Computed values

According to r2SCAN+rVV10, Cu2HgSnTe2Se2 (C2) has a rms displacement at 298 K (Sn, a) of 0.106 Å, a rms displacement at 298 K (Sn, b) of 0.113 Å, a rms displacement at 298 K (Sn, c) of 0.113 Å, a rms displacement at 298 K (Te, a) of 0.117 Å, a rms displacement at 298 K (Te, b) of 0.115 Å and a rms displacement at 298 K (Te, c) of 0.116 Å. According to r2SCAN, CuMn2GeS4 (I-42m) has a rms displacement at 298 K (Cu, c) of 0.142 Å, a rms displacement at 298 K (Cu, perpendicular to c) of 0.141 Å, a rms displacement at 298 K (Mn, c) of 0.125 Å, a rms displacement at 298 K (Mn, perpendicular to c) of 0.127 Å, a rms displacement at 298 K (Ge, c) of 0.107 Å and a rms displacement at 298 K (Ge, perpendicular to c) of 0.116 Å. According to r2SCAN+U, SrNi2F8 (C2) has a rms displacement at 298 K (F, a) of 0.111 Å, a rms displacement at 298 K (F, b) of 0.116 Å and a rms displacement at 298 K (F, c) of 0.108 Å. At the r2SCAN+rVV10 level, Ag2CdSnSeS3 (Cm) shows a rms displacement at 298 K (Ag, a) of 0.217 Å, a rms displacement at 298 K (Ag, b) of 0.261 Å, a rms displacement at 298 K (Ag, c) of 0.211 Å, a rms displacement at 298 K (Cd, a) of 0.152 Å, a rms displacement at 298 K (Cd, b) of 0.146 Å and a rms displacement at 298 K (Cd, c) of 0.168 Å. At the r2SCAN+rVV10 level, NiGa2Te4 (P1) shows a rms displacement at 298 K (Ni, a) of 0.118 Å, a rms displacement at 298 K (Ni, b) of 0.122 Å, a rms displacement at 298 K (Ni, c) of 0.114 Å, a rms displacement at 298 K (Ga, a) of 0.120 Å, a rms displacement at 298 K (Ga, b) of 0.118 Å and a rms displacement at 298 K (Ga, c) of 0.115 Å. According to r2SCAN, ZnAl2Se2S2 (C2) has a rms displacement at 298 K (Zn, a) of 0.106 Å, a rms displacement at 298 K (Zn, b) of 0.113 Å, a rms displacement at 298 K (Zn, c) of 0.108 Å, a rms displacement at 298 K (Al, a) of 0.094 Å, a rms displacement at 298 K (Al, b) of 0.093 Å and a rms displacement at 298 K (Al, c) of 0.096 Å. At the r2SCAN+rVV10 level, Ag3SbSe2S2 (C2) shows a rms displacement at 298 K (Ag, a) of 0.177 Å, a rms displacement at 298 K (Ag, b) of 0.184 Å, a rms displacement at 298 K (Ag, c) of 0.163 Å, a rms displacement at 298 K (Sb, a) of 0.115 Å, a rms displacement at 298 K (Sb, b) of 0.120 Å and a rms displacement at 298 K (Sb, c) of 0.112 Å. According to r2SCAN+U, NiFeTa4O12 (Cmmm) has a rms displacement at 298 K (Ta, a) of 0.080 Å, a rms displacement at 298 K (Ta, b) of 0.073 Å, a rms displacement at 298 K (Ta, c) of 0.066 Å, a rms displacement at 298 K (O, a) of 0.079 Å, a rms displacement at 298 K (O, b) of 0.077 Å and a rms displacement at 298 K (O, c) of 0.070 Å. According to r2SCAN, TlH2PO3 (Pna21) has a rms displacement at 298 K (P, a) of 0.140 Å, a rms displacement at 298 K (P, b) of 0.143 Å, a rms displacement at 298 K (P, c) of 0.167 Å, a rms displacement at 298 K (O, a) of 0.174 Å, a rms displacement at 298 K (O, b) of 0.183 Å and a rms displacement at 298 K (O, c) of 0.211 Å. At the r2SCAN level, Zn2TeS (Cm) shows a rms displacement at 298 K (Zn, a) of 0.111 Å, a rms displacement at 298 K (Zn, b) of 0.116 Å, a rms displacement at 298 K (Zn, c) of 0.113 Å, a rms displacement at 298 K (Te, a) of 0.098 Å, a rms displacement at 298 K (Te, b) of 0.101 Å and a rms displacement at 298 K (Te, c) of 0.097 Å. According to r2SCAN, CuGa2AsS2 (I-4m2) has a rms displacement at 298 K (S, c) of 0.091 Å and a rms displacement at 298 K (S, perpendicular to c) of 0.090 Å. At the r2SCAN+rVV10 level, HfGeS4 (Cmc21) shows a rms displacement at 298 K (S, a) of 0.090 Å, a rms displacement at 298 K (S, b) of 0.106 Å and a rms displacement at 298 K (S, c) of 0.100 Å. At the r2SCAN+rVV10 level, BaAgAuSnSe4 (C2) shows a rms displacement at 298 K (Ag, a) of 0.219 Å, a rms displacement at 298 K (Ag, b) of 0.165 Å, a rms displacement at 298 K (Ag, c) of 0.163 Å, a rms displacement at 298 K (Ba, a) of 0.133 Å, a rms displacement at 298 K (Ba, b) of 0.118 Å and a rms displacement at 298 K (Ba, c) of 0.152 Å. At the r2SCAN level, Cu2CdSiTe2S2 (Fmm2) shows a rms displacement at 298 K (Cu, a) of 0.134 Å, a rms displacement at 298 K (Cu, b) of 0.137 Å, a rms displacement at 298 K (Cu, c) of 0.138 Å, a rms displacement at 298 K (Cd, a) of 0.144 Å, a rms displacement at 298 K (Cd, b) of 0.124 Å and a rms displacement at 298 K (Cd, c) of 0.142 Å. At the r2SCAN+rVV10 level, HgZn2Se3 (Cc) shows a rms displacement at 298 K (Hg, a) of 0.160 Å, a rms displacement at 298 K (Hg, b) of 0.162 Å, a rms displacement at 298 K (Hg, c) of 0.169 Å, a rms displacement at 298 K (Zn, a) of 0.124 Å, a rms displacement at 298 K (Zn, b) of 0.122 Å and a rms displacement at 298 K (Zn, c) of 0.123 Å. According to r2SCAN+rVV10, MgMn3Te4 (P-4m2) has a rms displacement at 298 K (Mg, c) of 0.159 Å, a rms displacement at 298 K (Mg, perpendicular to c) of 0.149 Å, a rms displacement at 298 K (Mn, c) of 0.154 Å, a rms displacement at 298 K (Mn, perpendicular to c) of 0.149 Å, a rms displacement at 298 K (Te, c) of 0.148 Å and a rms displacement at 298 K (Te, perpendicular to c) of 0.138 Å. At the r2SCAN+rVV10 level, Mg4Se3S (R3m) shows a rms displacement at 298 K (Mg, c) of 0.123 Å, a rms displacement at 298 K (Mg, perpendicular to c) of 0.122 Å, a rms displacement at 298 K (Se, c) of 0.116 Å, a rms displacement at 298 K (Se, perpendicular to c) of 0.116 Å, a rms displacement at 298 K (S, c) of 0.112 Å and a rms displacement at 298 K (S, perpendicular to c) of 0.110 Å. At the r2SCAN level, SrAg2GeS4 (I222) shows a rms displacement at 298 K (Ag, a) of 0.125 Å, a rms displacement at 298 K (Ag, b) of 0.155 Å, a rms displacement at 298 K (Ag, c) of 0.191 Å, a rms displacement at 298 K (Sr, a) of 0.146 Å, a rms displacement at 298 K (Sr, b) of 0.136 Å and a rms displacement at 298 K (Sr, c) of 0.109 Å. At the r2SCAN level, Ga3VO7 (R3m) shows a rms displacement at 298 K (Ga, c) of 0.067 Å, a rms displacement at 298 K (Ga, perpendicular to c) of 0.069 Å, a rms displacement at 298 K (V, c) of 0.055 Å, a rms displacement at 298 K (V, perpendicular to c) of 0.078 Å, a rms displacement at 298 K (O, c) of 0.100 Å and a rms displacement at 298 K (O, perpendicular to c) of 0.106 Å. According to r2SCAN+rVV10, GeSbP (Pm) has a rms displacement at 298 K (Ge, a) of 0.091 Å, a rms displacement at 298 K (Ge, b) of 0.089 Å, a rms displacement at 298 K (Ge, c) of 0.109 Å, a rms displacement at 298 K (Sb, a) of 0.136 Å, a rms displacement at 298 K (Sb, b) of 0.125 Å and a rms displacement at 298 K (Sb, c) of 0.114 Å. According to r2SCAN, CdZnS2 (Cm) has a rms displacement at 298 K (S, a) of 0.104 Å, a rms displacement at 298 K (S, b) of 0.105 Å and a rms displacement at 298 K (S, c) of 0.104 Å. At the r2SCAN level, LiO3 (Imm2) shows a rms displacement at 298 K (Li, a) of 0.135 Å, a rms displacement at 298 K (Li, b) of 0.138 Å, a rms displacement at 298 K (Li, c) of 0.154 Å, a rms displacement at 298 K (O, a) of 0.141 Å, a rms displacement at 298 K (O, b) of 0.101 Å and a rms displacement at 298 K (O, c) of 0.119 Å. At the r2SCAN+U level, CoFeTa4O12 (Cmmm) shows a rms displacement at 298 K (Ta, a) of 0.076 Å, a rms displacement at 298 K (Ta, b) of 0.074 Å, a rms displacement at 298 K (Ta, c) of 0.065 Å, a rms displacement at 298 K (O, a) of 0.079 Å, a rms displacement at 298 K (O, b) of 0.078 Å and a rms displacement at 298 K (O, c) of 0.071 Å. According to r2SCAN, Sr2BiAlS5 (Cmc2_1) has a rms displacement at 298 K (Al, a) of 0.087 Å, a rms displacement at 298 K (Al, b) of 0.100 Å, a rms displacement at 298 K (Al, c) of 0.099 Å, a rms displacement at 298 K (S, a) of 0.095 Å, a rms displacement at 298 K (S, b) of 0.109 Å and a rms displacement at 298 K (S, c) of 0.106 Å. According to r2SCAN+U, AlTi2VO6 (P1) has a rms displacement at 298 K (V, a) of 0.060 Å, a rms displacement at 298 K (V, b) of 0.060 Å, a rms displacement at 298 K (V, c) of 0.060 Å, a rms displacement at 298 K (O, a) of 0.068 Å, a rms displacement at 298 K (O, b) of 0.068 Å and a rms displacement at 298 K (O, c) of 0.069 Å. At the r2SCAN level, LaAgMo2O8 (I-4) shows a rms displacement at 298 K (O, c) of 0.111 Å and a rms displacement at 298 K (O, perpendicular to c) of 0.109 Å. According to r2SCAN, Ag2SeS3 (Cc) has a rms displacement at 298 K (S, a) of 0.134 Å, a rms displacement at 298 K (S, b) of 0.130 Å and a rms displacement at 298 K (S, c) of 0.146 Å. At the r2SCAN+rVV10 level, Cd2Sn2Sb3As (C2) shows a rms displacement at 298 K (Sb, a) of 0.126 Å, a rms displacement at 298 K (Sb, b) of 0.121 Å, a rms displacement at 298 K (Sb, c) of 0.120 Å, a rms displacement at 298 K (As, a) of 0.114 Å, a rms displacement at 298 K (As, b) of 0.118 Å and a rms displacement at 298 K (As, c) of 0.119 Å. At the r2SCAN+rVV10 level, MnGa2TeSe3 (P1) shows a rms displacement at 298 K (Mn, a) of 0.120 Å, a rms displacement at 298 K (Mn, b) of 0.115 Å, a rms displacement at 298 K (Mn, c) of 0.123 Å, a rms displacement at 298 K (Ga, a) of 0.113 Å, a rms displacement at 298 K (Ga, b) of 0.113 Å and a rms displacement at 298 K (Ga, c) of 0.106 Å. According to r2SCAN+U, BaMoSbO6 (P312) has a rms displacement at 298 K (Ba, c) of 0.085 Å, a rms displacement at 298 K (Ba, perpendicular to c) of 0.114 Å, a rms displacement at 298 K (Mo, c) of 0.091 Å, a rms displacement at 298 K (Mo, perpendicular to c) of 0.068 Å, a rms displacement at 298 K (Sb, c) of 0.090 Å and a rms displacement at 298 K (Sb, perpendicular to c) of 0.068 Å. According to r2SCAN+rVV10, CaSn5Te6 (C2/m) has a rms displacement at 298 K (Ca, a) of 0.123 Å, a rms displacement at 298 K (Ca, b) of 0.120 Å, a rms displacement at 298 K (Ca, c) of 0.124 Å, a rms displacement at 298 K (Sn, a) of 0.149 Å, a rms displacement at 298 K (Sn, b) of 0.144 Å and a rms displacement at 298 K (Sn, c) of 0.152 Å. According to r2SCAN, CuBS2 (P2_1) has a rms displacement at 298 K (S, a) of 0.106 Å, a rms displacement at 298 K (S, b) of 0.093 Å and a rms displacement at 298 K (S, c) of 0.082 Å.